{"compound": "nickel orthotitanate", "space_group": "Fd-3m, no. 227", "method": "PBEsol+U", "highest infrared-active longitudinal optical mode frequency [cm-1]": 778}
{"compound": "Er2MgGe2", "space_group": "P4/mbm, no. 127", "method": "r2SCAN meta-GGA", "plasma energy ħω_p along a [eV]": 2.5, "plasma frequency ωp along c [eV]": 3.4}
{"compound": "tellurium dioxide", "space_group": "Ima2, no. 46", "method": "r2SCAN meta-GGA", "second-order elastic constant C11 [GPa]": 177, "second-order elastic constant C12 [GPa]": 2.8, "second-order elastic constant C13 [GPa]": 15.6, "second-order elastic constant C22 [GPa]": 84.8, "second-order elastic constant C23 [GPa]": 6.5, "second-order elastic constant C33 [GPa]": 42.3}
{"compound": "BaNiN3", "space_group": "C2/m, no. 12", "method": "r2SCAN+SOC", "remark": "The undoped crystal's own electrons and holes change the coefficient by 10 μV/K or more up to 10¹⁹ per cm³ at 600 K and up to 10²⁰ at 900 K, and the second set's often at heavier doping and lower temperature too. Those values, of which some even have their sign reversed, hang on the gap, and on giving electrons and holes the same relaxation time. r2SCAN usually makes a gap too narrow. HSE06 gives these bands a gap of 1.66 eV; The holes are so heavy that they may hop rather than move in bands, which the calculation assumes", "300 K conductivity-to-relaxation-time ratio (undoped) [×10¹⁸ per Ω m s]": 6.1e-05, "600 K conductivity-to-relaxation-time ratio (undoped) [×10¹⁸ per Ω m s]": 0.035, "900 K conductivity-to-relaxation-time ratio (undoped) [×10¹⁸ per Ω m s]": 0.29}
{"compound": "Ba2ScAlSe5", "space_group": "Cmc21, no. 36", "system": "for T = 600 K", "method": "r2SCAN+rVV10", "lattice thermal conductivity κL of an individual 100 nm crystallite along the a axis [W/(m K)]": 1.6, "b-axis κph within one 100 nm crystallite [W/(m K)]": 0.45, "intragranular κ_lat along the c axis (grain size 100 nm) [W/(m K)]": 0.61}
{"compound": "spiroffite (Mn2Te3O8)", "method": "r2SCAN+U", "constant-volume specific heat (Cv, 298 K) [J/(g K)]": 0.413}
{"compound": "RbLaSnS4", "space_group": "P21/m, no. 11", "method": "r2SCAN+rVV10", "remark": "has imaginary modes", "most imaginary phonon frequency [cm-1]": -73, "highest phonon frequency ω_max [cm-1]": 402, "highest LO phonon frequency at Γ [cm-1]": 402}
{"compound": "calcium selenate", "space_group": "Cmce, no. 64", "system": "hole transport", "method": "HSE06+SOC", "(S²σ/τ)_max at room temperature [×10¹⁰ W/(m K² s)]": 12, "(S²σ/τ)_max at T = 600 K [×10¹⁰ W/(m K² s)]": 19, "(S²σ/τ)_max at T = 900 K [×10¹⁰ W/(m K² s)]": 20}
{"compound": "PtSi3As2", "space_group": "P1", "system": "at 600 K", "method": "r2SCAN meta-GGA", "size of cubic forces relative to harmonic forces in per cent for classical thermal motion": 19, "four-phonon share of heat-carrying phonon scattering in per cent": 6, "Wigner coherence term as a percentage of total κL": 1}
{"compound": "La3CdAlS7", "space_group": "P63, no. 173", "system": "for T = 300 K", "method": "r2SCAN meta-GGA", "κph ∥ a [W/(m K)]": 1.5, "κL,b [W/(m K)]": 1.5, "lattice thermal conductivity along [001] [W/(m K)]": 2.0}
{"compound": "MgBeSe2", "space_group": "I-42d, no. 122", "system": "negative charge carriers (e⁻)", "method": "HSE06+SOC", "maximum S²σ/τ at room temperature for abs(S) ≥ 100 μV/K [×10¹⁰ W/(m K² s)]": 2.6, "maximum S²σ/τ at 600 K for abs(S) ≥ 100 μV/K [×10¹⁰ W/(m K² s)]": 8.1, "maximum S²σ/τ at 900 K for abs(S) ≥ 100 μV/K [×10¹⁰ W/(m K² s)]": 42}
{"compound": "O3-NaScO2", "space_group": "R-3m, no. 166", "system": "for T = 300 K", "method": "r2SCAN meta-GGA", "ω at 50% κph accumulation (100 nm grains) [cm-1]": 169, "ω at 90% κph accumulation (100 nm grains) [cm-1]": 340}